DFT results

Calculations on a neutral N_C center in Hf2CN (space group R3m, No. 160) (28-atom cell, from the pure elements) with r2SCAN+D3(BJ)-ATM yield a formation energy of -2.38 eV.
Calculations on Se substituting for S (5-fold site) in Na3POS3 (space group Cmc21) (4.17% Se) with PBE0-1/3 yield a computed largest gap near E_F of 5.333 eV and a computed ε(lowest unoccupied) − ε(highest occupied) of 5.333 eV.
With DFT-PBEsol, we obtain for a neutral As vacancy (site 5 of 5) in In7GaAs5Sb3 (space group Pm) (32-atom cell, from the pure elements) a formation energy of 2.14 eV.
With DFT (LDA), we obtain for a (001) film of Fe2AgS3 (about 11 Å thick) (remark: doubtful) a computed electronic band gap of 0.00 eV.
With PET-MAD-S 1.6 (machine-learned potential), we obtain for NbVMoSi2 (space group Cmmm) an isotropic aggregate V_S of 3.872 km/s and a Debye temperature from elastic wave velocities of 525.5 K.
Calculations on Hg substituting for Na in NaLiZnTe2 (space group P3m1) (1 in 9) with DFT-r2SCAN (remark: doubtful: the moment doesn't fit the electron count, so bands are partly filled on this k-mesh) yield a net magnetic moment of the simulation cell (spin only) of 0.500 μ_B and a largest single-site spin moment (m_max) of 0.159 μ_B.
Calculations on Fe2Co3Pd3 (space group P-4m2) with PBEsol+DMFT yield a largest screened d-shell local moment in the paramagnetic phase of 2.812 μ_B and an instantaneous d-shell moment (maximum over sites) of 2.947 μ_B.
Calculations on a Gd2OS2(110) slab (space group P2_1/c, No. 14) (10.6 Å film) with DFT-PBEsol yield an average distance from each atom to its closest neighbor of 2.385 angstrom, a film thickness measured between the outermost atomic centers of 9.860 angstrom and a closest atom–atom distance of 2.075 angstrom.
With rVV10, we obtain for a free-standing 2D crystal of Si2Te2I (space group P-1, No. 2) (1 layer) an E_f of -0.09 eV/atom.
With PET-OMat-S (machine-learned potential), we obtain for a neutral V_N center (site 1 of 8) in In2Ga3Al3N8 (space group Cm, No. 8) (32-atom cell, from the pure elements) a formation energy of 3.11 eV.
With r2SCAN+SOC, we obtain for Ti5Ru4Ga (space group P4/mmm, No. 123) (remark: doubtful) a N(E) within ~0.2 eV of E_F of 0.457 states/eV per atom.
Calculations on Ag3Cu2Al3 (space group P3m1, No. 156) with DFT-HSE06 yield a N(E) within ~0.2 eV of E_F of 0.223 states/eV per atom.
With HSE06+D3(BJ), we obtain for an As_Se center (site 1 of 2) in In4S3Se2Te (space group Cm, No. 8) (1 in 6) a N(E) within ~0.4 eV of E_F of 0.217 states/eV per atom.
Calculations on Sr4BiTe3 (space group Pm-3m) with DFT-r2SCAN yield an a of 6.738 angstrom.
Calculations on In substituting for Si in CaIrAl4Si2 (space group P4/mmm) (1 in 8) with DFT (LDA) yield an energy of substitution of 0.64 eV.
With mBEEF, we obtain for Ga3AlB4N8 (space group Pm, No. 6) a computed largest gap near E_F of 0.975 eV and a computed ε(lowest unoccupied) − ε(highest occupied) of 0.975 eV.
Calculations on a Cd_Ag center (site 1 of 2) in CaAg6In6 (space group C2/m, No. 12) (1 in 12) with DFT-HSE06 yield a N(E) within ~0.4 eV of E_F of 0.285 states/eV per atom.
With r2SCAN+D3(BJ), we obtain for the (100) surface of Ti4Al (space group Imma) (8.8 Å film) a N(E) within ~0.2 eV of E_F of 1.524 states/eV per atom.
Calculations on Cr3GaTiSe8 (space group R3m, No. 160) with PBEsol+DMFT yield a largest screened d-shell local moment in the paramagnetic phase of 3.187 μ_B and an instantaneous d-shell moment (maximum over sites) of 3.406 μ_B.
With DFT-PBEsol, we obtain for Cs4IrRhBr10 (space group I4/mmm, No. 139) a magnetization M of 0.07 μB/atom.
With PET-OMat-S (machine-learned potential), we obtain for a MgZnIn(11-20) slab (space group P-6m2, No. 187) (9.3 Å film) a γ_surf of 0.50 J/m2.
With rev-vdW-DF2, we obtain for Bi3SbS8 (space group Cm, No. 8) a BiS2–SbS2 mixing energy (C2/m endmembers as reference) of 2.426 meV/atom.
With MS0, we obtain for an ordered Ga0.5Al0.5Sb(110) slab (space group I-42d, No. 122) (8.7 Å film) (remark: doubtful: it includes the strain energy of another functional's geometry) a γ_surf of 0.64 J/m2.
With vdW-DF-C09, we obtain for a Nb_Co center in Co2AlSi2 (space group P-3m1, No. 164) (1 in 12) a N(E) within ~0.4 eV of E_F of 0.319 states/eV per atom.